We ran DFT (PBEsol) on La<sub>2</sub>MnAlO<sub>6</sub> (space group C2/m, no. 12) and found that its net magnetization is 0.40 μB/atom.

When a two-dimensional crystal of Fe<sub>2</sub>SeTe is calculated with DFT (PBEsol), the net magnetization is 0.91 μB/atom.

When Cu<sub>2</sub>Cr<sub>3</sub>SbO<sub>8</sub> (space group R-3m, no. 166) is calculated with PBE+U, the net magnetization is 0.00 μB/atom.

We ran DFT (r2SCAN) on Cd2FeAsO6 (space group Cmc21) and found that its net magnetization is 0.00 μB/atom.

We ran PBE+U on nickel(II) hexafluoroantimonate (space group I-42d, no. 122) and found that its net magnetization is 0.13 μB/atom.

We ran DFT (PBE) on CuCr2O4 (space group Fd-3m) (-0.75% biaxial strain in the (111) plane) and found that its net magnetization is 0.71 μB/atom. Experiment gives unstrained CuCr2O4 (spinel) a saturation moment per atom of 0.103 μB.

We ran DFT (PBEsol) on Mn2Fe2PdNi3 (space group P4mm) (+1.5% uniaxial strain along [001]) and found that its net magnetization is 1.83 μB/atom.

We ran DFT (PBEsol) on Mo4AlSe8 (space group F-43m) (started as Imm2) (remark: doubtful: the cell's symmetry or starting geometry may have kept it from a lower structure) and found that its net magnetization is 0.07 μB/atom.

We ran DFT (r2SCAN) on Co3Pd (space group P-6m2) and found that its net magnetization is 1.46 μB/atom.

We ran DFT (PBE) on dimanganese antimonide (space group P4/nmm, no. 129) (under +4.5% shear between [001] and [110]) (remark: not the ground state) and found that its net magnetization is 1.68 μB/atom. In experiments on unstrained Mn2Sb (Cu2Sb (C38) type, P4/nmm), the saturation moment per atom is 0.624 μB (extrapolated to 0 K, magnetization).

When Li<sub>6</sub>CoCl<sub>8</sub> Suzuki phase (biaxially strained by -0.8% in the (111) plane) is calculated with DFT (PBEsol), the net magnetization is 0.20 μB/atom.

We ran DFT (r2SCAN) on rock-salt VN (space group Fm-3m) (on the lattice of TiN) and found that its net magnetization is 0.75 μB/atom.